DFT results

Q: What does ωB97M-V//ωB97X-D3(BJ) give for gaseous Co(EtCp)2⁻ (anion of: bis(ethylcyclopentadienyl)cobalt)?
A: The ground state multiplicity M is 3.

Task: estimate the ωB97M-V//ωB97X-D3(BJ) result for gaseous HfCp⁻ (anion of: (cyclopentadienyl)hafnium) (remark: more diffuse functions might bind the anion more).
Answer: ground state multiplicity M 3

Task: estimate the ωB97M-V//ωB97X-D3(BJ) result for gaseous PtMe⁺ (cation of: methylplatinum) (remark: spin-contaminated; lacks the spin-orbit correction).
Answer: ground state multiplicity M 1

Task: estimate the ωB97M-V//ωB97X-D3(BJ) result for gaseous InCl(NMe2)⁺ (in loosely held pieces, cation of: chloro(dimethylamido)indium).
Answer: ground state multiplicity M 1

Task: estimate the ωB97M-V//ωB97X-D3(BJ) result for gaseous Co(EtCp)H⁻ (anion of: (ethylcyclopentadienyl)hydridocobalt).
Answer: ground state multiplicity M 3

Task: estimate the ωB97M-V//ωB97X-D3(BJ) result for gaseous Hf(NMe2)(OH) (name: (dimethylamido)(hydroxo)hafnium).
Answer: ground state multiplicity M 1

Task: estimate the ωB97M-V//ωB97X-D3(BJ) result for gaseous Ta(O)H2⁺ (cation of: dihydridooxotantalum).
Answer: ground state multiplicity M 1

Task: estimate the ωB97M-V//ωB97X-D3(BJ) result for gaseous RuOCl⁻ (anion of: chlorooxoruthenium).
Answer: ground state multiplicity M 5

Task: estimate the ωB97M-V//ωB97X-D3(BJ) result for gaseous PbF3⁺ (cation of: lead trifluoride).
Answer: ground state multiplicity M 1

Task: estimate the ωB97M-V//ωB97X-D3(BJ) result for gaseous Ge(SiH3)⁺ (cation of: (silyl)germanium).
Answer: ground state multiplicity M 1

Q: What does ωB97M-V//PBE0-D3(BJ) give for gaseous BiMe?
A: The electronic ground-state spin multiplicity is 3.

Q: What does ωB97M-V//ωB97X-D3(BJ) give for gaseous MoSF⁻ (anion of: fluorosulfidomolybdenum) (remark: a ground state's spin is unsure)?
A: The ground state multiplicity M is 5.

Q: What does ωB97M-V//ωB97X-D3(BJ) give for gaseous FeH(CO)2⁺ (cation of: dicarbonylhydridoiron) (remark: a ground state's spin is unsure; a structure keeps a stray imaginary mode)?
A: The ground state multiplicity M is 3.

Q: What does ωB97M-V//ωB97X-D3(BJ) give for gaseous HfH3⁻ (anion of: hafnium trihydride) (remark: a ground state's spin is unsure)?
A: The ground state multiplicity M is 1.

Task: estimate the ωB97M-V//ωB97X-D3(BJ) result for gaseous AlHF⁻ (anion of: fluorohydridoaluminium).
Answer: ground state multiplicity M 1

Task: estimate the ωB97M-V//ωB97X-D3(BJ) result for gaseous OsO (name: osmium monoxide) (remark: a ground state's spin is unsure; spin-contaminated; lacks the spin-orbit correction).
Answer: ground state multiplicity M 1

Q: What does ωB97M-V//ωB97X-D3(BJ) give for gaseous RuO2(OH)⁻ (anion of: hydroxodioxoruthenium)?
A: The ground state multiplicity M is 1.

Task: estimate the ωB97M-V//ωB97X-D3(BJ) result for gaseous RhCl(CO)⁻ (anion of: carbonylchlororhodium).
Answer: ground state multiplicity M 2

Task: estimate the ωB97M-V//ωB97X-D3(BJ) result for gaseous YCl⁻ (anion of: yttrium monochloride).
Answer: ground state multiplicity M 2

Task: estimate the ωB97M-V//ωB97X-D3(BJ) result for gaseous Ni(OH)(Me-amd)⁺ (cation of: (N,N'-dimethylacetamidinato)(hydroxo)nickel) (remark: a ground state's spin is unsure).
Answer: ground state multiplicity M 4

Q: What does ωB97M-V//ωB97X-D3(BJ) give for gaseous Co(OAc)2 (name: bis(acetato)cobalt)?
A: The ground state multiplicity M is 4.

Q: What does ωB97M-V//ωB97X-D3(BJ) give for gaseous ZrCl2(NEtMe)⁺ (rearranged, cation of: dichloro(ethylmethylamido)zirconium)?
A: The ground state multiplicity M is 1.

Q: What does ωB97M-V//ωB97X-D3(BJ) give for gaseous RuO2I (name: iododioxoruthenium)?
A: The ground state multiplicity M is 2.

Task: estimate the ωB97M-V//PBE0-D3(BJ) result for gaseous WCl5(NHMe2).
Answer: electronic ground-state spin multiplicity 2